- Ag7 Al1 [Fm-3m], tin replacing aluminum, 1 out of 4: r2SCAN+SOC (remark: doubtful: it includes the strain energy of another functional's geometry) substitution energy 0.24 eV
- Al4 As1 In2 Sb5 [P1], neutral vacancy on the aluminum sublattice (site 1 of 4), 24-atom supercell: DFT-r2SCAN calculated widest gap near the Fermi level 0.961 eV, calculated gap between filled and empty levels 0.000 eV
- Al1 Na1 Se2 (001) surface [C2/m], 5.6 Å thick: HISS (remark: doubtful: it includes the strain energy of another functional's geometry) surface energy 0.51 J/m2
- Ni2 P2 Ta1, slab cut parallel to the (11-20) plane, ~15 Å thick, indexed on the ordered crystal's axes, outermost Ni replaced by Co: DFT-HSE06 net magnetic moment 0.17 μB/atom
- S1 Se2 Te1 Zn4 (11-20) surface [R3m], 4.0 Å thick: MACE-MPA-0 (machine-learned potential) surface energy 0.19 J/m2
- Cd1 S3 Te2 Zn4 (010) surface [Imm2], 8.1 Å thick: DFT-r2SCAN ionization energy 5.09 eV
- Hf2WTiO8 [Imm2], (010) surface, 10.1 Å film: DFT-PBEsol (remark: doubtful) surface energy 0.74 J/m2
- N7 Sc4 Y3 [R-3m], neutral vacancy on the scandium sublattice (site 2 of 2), 42-atom supercell: MN12-SX (remark: doubtful: the moment doesn't fit the electron count, so bands are partly filled on this k-mesh) calculated gap between filled and empty levels 0.000 eV, net spin moment of the cell 2.5 μB, largest spin moment on one atom 0.571 μB